Calculated properties

According to DFT (PBEsol), hexagonal Zr6OsPd2 in P-62m has a magnetic moment per atom of 0.00 Bohr magnetons per atom.

At the DFT (PBE) level, rhombohedral Os9Zn2B8 in R3m shows a magnetic moment per atom of 0.00 Bohr magnetons per atom.

According to DFT (r2SCAN), tetragonal SmRu2Si2 in I4/mmm (remark: 4f moments left out) has a magnetic moment per atom of 0.00 Bohr magnetons per atom.

According to r²SCAN+rVV10, trigonal NaMg2PCl2 in P-3m1 has a magnetic moment per atom of 0.00 Bohr magnetons per atom.

According to DFT (PBE), Hf2Ni7 in C2/m has a magnetic moment per atom of 0.00 Bohr magnetons per atom.

At the r²SCAN+U level, triclinic Na3Cr4O12 in P1 shows a magnetic moment per atom of 0.00 Bohr magnetons per atom.

According to DFT (r2SCAN), tetragonal MnInSb2 in I-42d has a magnetic moment per atom of 1.00 Bohr magnetons per atom.

At the r²SCAN+rVV10 level, orthorhombic Li6AsTeI in Cmcm shows a magnetic moment per atom of 0.00 Bohr magnetons per atom.

According to HSEsol, trigonal Li2Mg3Te4 in P-3m1 has a magnetic moment per atom of 0.00 Bohr magnetons per atom.

According to r²SCAN+rVV10, rhombohedral Li3CaMnN3 in R-3 has a magnetic moment per atom of 0.00 Bohr magnetons per atom.

According to DFT (PBEsol), rhombohedral Li17Sr2 in R-3m has a magnetic moment per atom of 0.00 Bohr magnetons per atom.

According to r²SCAN+rVV10, 1T-PtSe2 has a magnetic moment per atom of 0.00 Bohr magnetons per atom.

According to r²SCAN+U, monoclinic Tl2MoBr6 in C2/m has a magnetic moment per atom of 0.00 Bohr magnetons per atom.

According to DFT (r2SCAN), tetragonal Na4IrO4 in I4/m has a magnetic moment per atom of 0.00 Bohr magnetons per atom.

According to DFT (r2SCAN), monoclinic CoPdP6 in C2/m has a magnetic moment per atom of 0.00 Bohr magnetons per atom.

At the DFT (r2SCAN) level, tetragonal Cr5Ge3 in I4/mcm shows a magnetic moment per atom of 0.00 Bohr magnetons per atom.

At the HSEsol level, tetragonal AgCuBr2 in I-42d shows a magnetic moment per atom of 0.00 Bohr magnetons per atom.

According to optB86b-vdW, monoclinic IrTeBr in C2/m has a magnetic moment per atom of 0.00 Bohr magnetons per atom.

According to r²SCAN+U, tetragonal Ni4FeO5 in I4/m has a magnetic moment per atom of 0.00 Bohr magnetons per atom.

According to DFT (r2SCAN), Li2CaGe in Fm-3m has a magnetic moment per atom of 0.00 Bohr magnetons per atom.

According to r²SCAN+U+rVV10, monoclinic Mn4SiO4(TeO3)Br2 in P21/m has a magnetic moment per atom of 0.00 Bohr magnetons per atom.

According to r²SCAN+rVV10, Bi2O2Se in P-3m1 has a magnetic moment per atom of 0.00 Bohr magnetons per atom.

At the DFT (r2SCAN) level, orthorhombic YHfO2N in Pna21 shows a magnetic moment per atom of 0.00 Bohr magnetons per atom.

According to r²SCAN+rVV10, BaHfSe3 in Cmcm has a magnetic moment per atom of 0.00 Bohr magnetons per atom.